DFT results

crystal	space group	case	expt.	method	remark	result
Ru3Ni3Ge2Si2	Cm	-1% biaxial strain in the (010) plane	-	r²SCAN	-	a-axis lattice constant 12.27 Å; unit-cell edge length b 3.875 Å; lattice constant c 6.853 Å; crystal density 8.321 g cm⁻³; mean nearest-neighbour (NN) spacing 2.354 Å; smallest first-neighbour distance of ruthenium 2.392 Å
Sc2GaSb	Cmcm	-3.6% uniaxial strain along [001]	-	WC	-	electronic density of states near the Fermi level (within about 0.2 eV) 0.524 states/eV per atom
Rh4NiMn5	P3m1	-	-	r2SCAN+rVV10	doubtful: it includes the strain energy of another functional's geometry	formation enthalpy -0.04 eV/atom
KAlSiO4	I-4	-0.5% biaxial strain in the (001) plane	unstrained KAlSiO4 (kaliophilite): refractive index = 1.532 (at 589 nm, single tabulated index)	r2SCAN0	-	strong optical absorption onset E_onset at 10 μm⁻¹ 9.233 eV; reflectance at 589 nm 3.473 %; n(589 nm) 1.458; extinction coefficient κ (λ = 589 nm) 0.000; n(193 nm) 1.541; extinction coefficient κ (λ = 193 nm) 0.000
MnPd8	I4/mmm	-	-	r²SCAN	doubtful: two programs disagree under PBEsol	electronic density of states near the Fermi level (within about 0.2 eV) 0.857 states/eV per atom; maximum spin magnetic moment on a single atom 4.264 μ_B
YAuZn2Ge	I4mm	on the lattice of CaAuZn2Ge	-	HSE06	-	electronic density of states near the Fermi level (within about 0.2 eV) 0.293 states/eV per atom
ScFeC2	Amm2	+1.6% biaxial strain in the (001) plane, other dimensions held	-	MACE-MPA-0 (machine-learned potential)	-	strain energy per atom 6.562 meV per atom; average of the two in-plane principal stresses (tension taken as positive) 5.981 GPa
Ga3AlSe3S	P3m1	-	-	HSE06+D3	-	a-axis lattice constant 3.709 Å; lattice constant c 32.59 Å; crystal density 4.320 g cm⁻³; mean nearest-neighbour (NN) spacing 2.421 Å; smallest first-neighbour distance of gallium 2.365 Å; d_max from Ga to its first coordination shell 2.503 Å
Hf2ZrGeO8	I-42m	-	-	MACE-MPA-0 (machine-learned potential)	-	formation enthalpy -3.19 eV/atom
RuCo2CuAl4	I4/mmm	-	-	PET-OMat-S (machine-learned potential)	-	G_VRH 88.26 GPa; modulus of elasticity (Hill average) 224.7 GPa; elastic tensor component C11 283.2 GPa; elastic tensor component C12 82.21 GPa; elastic tensor component C13 136.9 GPa; elastic tensor component C33 207.8 GPa
Ti2MoPt	P4/mmm	-	-	PBEsol	doubtful: the k-mesh, or the interpolation on it, may be too coarse	elastic tensor component C11 275.5 GPa; elastic tensor component C12 191.9 GPa
Hf8Co3Cu	C222	-	-	PET-OMat-S (machine-learned potential)	without LO-TO splitting	highest optical phonon frequency at Γ 216 cm^-1
Al5P2As3	I-4m2	at 2 GPa	-	HLE17	-	median energy of optical excitations 5.401 eV
C	C2/m	-	-	r²SCAN	-	⟨d⟩ from the C site to its 4 NNs 1.548 Å
Na2AlBSe4	I-4	-	-	SevenNet-l3i5 (machine-learned potential)	-	atomic volume 24.0 Å^3/atom
MnCo2Al4	R-3m	-	-	LDA	doubtful: it includes the strain energy of another functional's geometry	formation enthalpy -0.44 eV/atom
FeRhPd2	P4/mmm	-	-	LDA	-	magnetization M 1.07 Bohr magnetons per atom
Nb3Ru4Al	R-3m	on the lattice of Nb3Ru4In	-	optB88-vdW	-	calculated E_gap 0.00 eV
La3Cu4Sn4	I-43m	-	-	r²SCAN	-	atomic volume 23.4 Å^3/atom
Zr3NbMg2C2	P3m1	-	-	PBEsol	-	lowest zone-centre optic mode frequency (negative when imaginary) 34.13 cm^-1
Co5In2Ni	R3m	-	-	PET-OMat-S (machine-learned potential)	-	lowest zone-centre optic mode frequency (negative when imaginary) 49.23 cm^-1
Pd2PtCd2O8	C2/m	-	-	HSE12	-	calculated minimum direct energy gap 3.198 eV; median energy of optical excitations 6.482 eV
Al2SSe2	I4_1md	-1.2% uniaxial strain along [110]	-	SevenNet-0 (machine-learned potential)	-	strain energy per atom 0.143 meV per atom; uniaxial stress σ (positive in tension) -0.135 GPa
InBi	P4/nmm	+1.6% biaxial strain in the (110) plane	-	r2SCAN+D3(BJ)	doubtful: the k-mesh, or the interpolation on it, may be too coarse	electronic density of states near the Fermi level (within about 0.2 eV) 0.236 states/eV per atom; average electron speed at the Fermi level 5.800 10⁵ m/s